First-principles data

Compound & Case & Functional & Remark & Result \\
\hline
4 ML MoS2 with layer sequence (AbA)(BcB)(CaC)(AbA) & sites labeled bottom to top, uppercase for anions, external vertical electric field D/ε0, upward taken as positive, frozen geometry & r2SCAN+rVV10 & not checked against measurements & out-of-plane electronic sheet polarizability divided by ε_0 (slope of the potential step as a function of field) 20.56 angstrom \\
the aqueous cleavage of the Ga-P bond of Ga(OH)2(H2O)-PH2 (a cluster model of GaP) by OH⁻ & 6 further explicit waters, etchant at 1 mol/L, hydrolysis & LC-ωPBE-D3(BJ)/SMD//B3LYP-D4 & this method missed its lab check; the metal has fewer neighbors than in many solids, so may react far more easily than its film; the metal may hold too few waters; ωB97M-V's barriers on metals are below measured ones & Gibbs energy of activation at 25 °C taken as the largest increase from the reactants or any preceding minimum 84.7 kJ mol⁻¹; log10 of the per-bond transition state theory rate in s⁻¹ at 25 °C in 1 M etchant -2.0 \\